Formula	Symmetry	System	Functional	Remark	Result
cubic Rh	No. 225	random distribution of Cl on the Rh sublattice, N_defects/N_sites = 2.9/100	r2SCAN on PBEsol geometries	-	density of states at the Fermi level 1.2 states/(eV atom)
Si0.5Ge0.5(100)-(2×1), with one H on each dimer atom	-	etch step (*Si)Si(OH)3 + H2O(g) → *SiH + Si(OH)4(g) (H2O breaking the last Si-Si back bond; once the site has reacted with 2 H2O), at the Si that starts bonded to O at 1.63, O at 1.64, O at 1.64 and Si at 2.35 Å, whose 2.35 Å bond breaks, 1.22 nm² cell	transition-state theory on HSE06-D3(BJ)//r2SCAN+rVV10 with a CCSD(T) cluster correction	r2SCAN+rVV10 missed its lab check on barriers; one random arrangement of the alloy	log10 of the reaction rate per free site in s⁻¹ from the gas phase at 1 Torr and 25 °C -16.0; log10 of the reaction rate per free site in s⁻¹ from the gas phase at 1 Torr and 250 °C -8.3; log10 of the reaction rate per free site in s⁻¹ from the gas phase at 1 Torr and 600 °C -4.2; log10 k (k in s⁻¹, reaction from the adsorbed state, 25 °C) -11.0; log10 k (k in s⁻¹, reaction from the adsorbed state, 250 °C) -1.2; log10 k (k in s⁻¹, reaction from the adsorbed state, 600 °C) 4.0
SrTiO3 (perovskite, 8 f.u. cell, 4 Ca in place of Sr)	-	(111) thin film clamped to the SrRuO3 substrate lattice, modeled by one SQS in space group P1	r2SCAN+rVV10	not checked against measurements	⟨σ_∥⟩ (tension positive) 3.8 GPa; biaxial strain (positive = tensile) 1.09 %
gas-phase dissociative ionization e⁻ + SiCl2(NEt2) → SiCl2⁺ + NEt2 + 2 e⁻	-	-	CCSD(T)//ωB97X-D3(BJ)	not checked against measurements	thermochemical threshold E_th(0 K) 11.91 eV
cubic BN (F-43m) with a 1.56% Ge fraction on the B sublattice (1.3×10²¹ cm⁻³)	-	periodic dopants in the neutral charge state, lattice vectors of the r2SCAN-relaxed undoped host, spin-orbit effects omitted	TASK on r2SCAN geometries	not checked against measurements	ε_F − ε_c for the undoped host with a jellium background at matched electron concentration 0.510 eV
amorphous indium gallium zinc oxide with an atomic ratio of In:Ga:Zn = 1:1:4	-	Zn atom (neighbours O at 1.90, 1.95, 2.01 and 2.06 Å; nearest metal Zn at 2.81 Å; 4.79 Å from the defect) at an O vacancy holding one H (charge 0; as H on metal; the missing O was bonded to 1 In and 2 Zn; nearest metals Zn at 1.6 Å, In at 2.1 Å, In at 2.5 Å, Ga at 3.0 Å and Zn at 3.0 Å)	r²SCAN	a learned potential made the glass; this form is never the stable one in HSE06	s-projected atomic spin population (PAW sphere) 0.003 electrons; l = 1 projected spin population in the atom's PAW augmentation sphere 0.003 electrons; d spin density integrated over the atom's PAW sphere 0.001 electrons
clean (100) surface of germanium with p(2×2) ordering of buckled dimers	-	C atom (bonded to H, 2 C and Zr; one of 5 alike) of intact adsorbed ZrCp(NMe2)3, adsorbate coverage of 0.78 per nm²	HSE06 ΔSCF on r2SCAN+rVV10 geometries	not checked against measurements; less sure, as electrons probably drifted into a level that the hole pulls down	C 1s binding energy shift with respect to C bonded to H, 2 C and Zr in the free CpZr(NMe2)3 molecule 1.02 eV
amorphous Hf0.5Zr0.5O2 on an amorphous SiO2 substrate	-	Zr atom (bonded to 1 H at 1.94 Å and 6 O at 2.13 to 2.67 Å; bonded to the added H; 5.5 Å into the amorphous Hf0.5Zr0.5O2 from the interface) at interstitial H (charge -2; spin moment 1 μB; 4.5 Å into the amorphous Hf0.5Zr0.5O2 from the interface) in a stack	r2SCAN ΔSCF on HSE06 geometries	atoms' shifts narrowly missed their lab check; one small model of the interface; the mean of any spin-split line; includes a wider rearrangement of the stack	Zr 3d binding energy shift relative to the average inside the defect-free amorphous Hf0.5Zr0.5O2 -1.42 eV
amorphous In-Ga mixed oxide with a molar In-to-Ga ratio of 1:5	-	Ga atom (bonded to 4 O; 3.76 Å from the defect) at an O vacancy holding one H (charge -1; as H on metal; the missing O was bonded to 3 Ga; nearest metals Ga at 1.4 Å, Ga at 1.9 Å, Ga at 2.0 Å, Ga at 3.2 Å and Ga at 3.5 Å)	r²SCAN	such values missed their lab check; a learned potential made the glass; metals trap two of the electrons, and in HSE06 such forms are almost never as stable as charge +1	quadrupole interaction constant C_Q of the ⁷¹Ga nucleus 29.6 MHz; EFG tensor asymmetry 0.87
O vacancy with added 2 F near the interface of SiO2 on the polar faces of 4H-SiC	-	0.7 Å into a-SiO2 from interface 2 (a-SiO2 on C-face (000-1) 4H-SiC)	r²SCAN	one site in one model; the defect moves or rebonds away from this site; its depth differs with its charge; not checked against measurements	E_bind(2 F) referenced to free atoms, positive for binding, q = -2 for both initial and final states 10.94 eV
BN	F-43m	Be on B's site next to Be on B's site, charge -1, spin 1/2, about C2v symmetry, nucleus: Be with 4 N at 1.63 to 1.69 Å, part of the defect, 1.69 Å from the atom with the most spin, mean of 2 alike	HSE06	-	smallest-magnitude principal ⁹Be hyperfine value 0.05 MHz; principal hyperfine value of Be-9, middle in magnitude 4.42 MHz; principal hyperfine value of Be-9, largest in magnitude 5.46 MHz
amorphous indium gallium zinc oxide with an atomic ratio of In:Ga:Zn = 1:2:1	-	O atom (bonded to 2 In and 1 Zn at 1.89 to 2.15 Å), pristine, quenched model 6	HSE06 on r2SCAN geometries	such values missed their lab check; a learned potential made the glass	¹⁷O quadrupole coupling C_Q (eQV_zz/h) 5.98 MHz
the aqueous cleavage of the Si-N bond of SiF3-NHSi(NH2)3 (a cluster model of silicon nitride) by F⁻	-	3 further explicit waters, etchant at 1 mol/L, associative path	r2SCAN-D4/SMD//B3LYP-D4	this method missed its lab check	ΔG(separated reactants → reactant complex) at 25 °C 16.0 kJ/mol; Gibbs free energy of the first transition state (Si-F bond formation) relative to the separated reactants at 25 °C 35.2 kJ/mol; ΔG for forming the first intermediate, an adduct, from the separate reactants at 25 °C -26.6 kJ/mol; free energy of the second transition state (formation of the Si–O bond) relative to the isolated reactants at 25 °C 11.9 kJ/mol; relative free energy at 25 °C of the adduct formed as the second intermediate, with the sum of the isolated reactants set to zero 5.0 kJ/mol; G(TS3, H transfer) − G(isolated reactants) at 25 °C 1.6 kJ/mol
orthorhombic TiSi2	No. 63	vacancy-mediated migration of nickel, on the Si site, paired with a V_Si, axes a < c < b	optB86b-vdW on r2SCAN geometries	not checked against measurements; activation energies built on it missed their lab check	migration energy in the (010) plane 1.25 eV; upper bound on the 3D migration barrier 2.29 eV; highest transition-state energy among the impurity hops, referenced to the ground-state impurity–vacancy complex 1.25 eV
gaseous InMe2(OiPr)	-	name: isopropoxodimethylindium	binary-encounter-Bethe (BEB) theory on Hartree-Fock orbitals with an ωB97M-V threshold	not checked against measurements	electron-impact total ionization cross section (TICS) at 10 eV 0.276 Å²; electron-impact total ionization cross section (TICS) at 12 eV 1.03 Å²; electron-impact total ionization cross section (TICS) at 15 eV 2.60 Å²
Si2N2O	Cmc21	Mn on Si's site, charge 0, spin 3/2, about C1 symmetry	r2SCAN on HSE06 geometries	-	total spin population on the Mn atoms 2.69 electrons; total spin population on the N atoms 0.12 electrons; total spin population on the O atoms 0.11 electrons; total spin population on the Si atoms 0.08 electrons
O vacancy near the interface of a-Al2O3 on ML MoS2	-	4.4 Å inside amorphous Al2O3 from interface 1, site coordinated by 3 Al, Fermi level at the valence band maximum of single-layer MoS2, relative to O2 molecules	HSE06+D3(BJ)	one site in one model; not converged with the cell's size; not checked against measurements	E_form(q = +1) 4.38 eV; E_form(q = 0) 6.79 eV
clean Ta(110)	-	surface Ta atom (bonded to 10 Ta, and to Cl and Si of the adsorbate; 0.1 Å above the adsorbate-free surface's top heavy atom; Ta-Ta 2.82 to 3.39 Å, Ta-adsorbate Cl 2.64 Å, Ta-adsorbate Si 2.79 Å) beside reacted SiCl4 (split into ClSi (on Ta) and 3 × Cl (on Ta)), adsorbate coverage of 0.81 per nm²	RPBE ΔSCF on r2SCAN+rVV10 geometries	its lab check passed, but had no case like this; other products may be lower	BE(Ta 4f7/2) relative to the Fermi edge with single-line experimental calibration 22.16 eV; tantalum 4f7/2 core-electron binding energy shift (ΔCEBE) from the same level in the substrate 0.59 eV
Zn4SeS3	P-43m	K on Zn's site, an ordered alloy	HSE06	-	nearest-neighbour K–S distance, charge state +1 2.74 Å; potassium displacement from the lattice site in the +1 charge state 1.63 Å; nearest-neighbour K–S distance, charge state 0 2.78 Å; potassium displacement from the lattice site in the 0 charge state 0.34 Å; nearest-neighbour K–S distance, charge state -1 2.76 Å; potassium displacement from the lattice site in the -1 charge state 0.34 Å
amorphous In-Ga oxide (In:Ga = 3:1)	-	In atom (bonded to 6 O; 3.19 Å from the defect) at an O vacancy holding one H (charge -1; as H on metal; the missing O was bonded to 4 In; nearest metals In at 1.7 Å, In at 2.3 Å, In at 2.4 Å, In at 2.7 Å and In at 3.2 Å)	r²SCAN	not checked against measurements; a learned potential made the glass; it may ionize in a larger cell; metals trap two of the electrons, and in HSE06 such forms are almost never as stable as charge +1; without the cell's charged background, about 0.2 eV higher per unit of positive charge; with the core hole its sign may differ	initial-state In 1s binding energy relative to the average for indium in the defect-free film -0.06 eV; change in the atom's initial-state In 1s binding energy on introducing the defect 0.02 eV
amorphous InGaZnO4 with 6.9 OH per nm²	-	band of the antisymmetric deformation of CH3 bonded to C (mixed with the scissor of CH2 bonded to C and N; 4 modes per cell) at the reacting site before the step O-SiH2(NEt2)* + H2O → O-SiH2(OH)* + HNEt2 (earlier: SiH2(NEt2)2 binds at O-H and loses NEt2 as HNEt2), 1.2 nm² cell	PBEsol	such values missed their lab check in r2SCAN+rVV10; one small patch, and a learned potential made the glass	mean harmonic wavenumber weighted by IR intensity 1411 cm-1
single Ir atom on suspended h-BN monolayer with a tetravacancy centred on one N whose 6 edge atoms are each terminated by one H	-	-	r2SCAN+rVV10	this method missed its lab check	transition-state energy for penetration relative to the free atom -0.80 eV; E_TS for penetration vs. adatom on the pristine sheet 0.27 eV
oxidation of the Si–H bond in the silicon cluster model SiH(SiH3)F–H by HO2⁻ in aqueous solution	-	stepwise oxidation mechanism, 3 additional explicit waters, etchant concentration 1 mol/L	PBE0-D3(BJ)/SMD//B3LYP-D4	this method missed its lab check	free energy of activation ΔG_act (25 °C, max. rise from reactants or any prior minimum) 49.4 kJ/mol; log10 of the reaction rate per bond in 1/s from the Eyring equation at 25 °C with 1 M etchant 4.1
alpha-quartz GeO2	P3121	P on Ge's site next to a vacancy of Ge, charge -3, atom: P with 4 O at 1.47 to 1.60 Å, part of the defect	HSE06 ΔSCF on r2SCAN geometries	such values missed their lab check, which had only other elements	P 2p XPS chemical shift vs. P on the Ge site (q = +1) -3.65 eV